| Formula | Space group | Case | Theory | Typical distance from Co to the nearest Co [Å] | Typical distance from Co to the nearest Si [Å] | Typical distance from Si to the nearest Si [Å] |
|---|---|---|---|---|---|---|
| CoSi | P213 | randomly placed Si atoms on Co sites, 3.1 per 100 lattice sites, or 6% of the Co sites | GGA-PBEsol | 2.68 | 2.29 | 2.60 |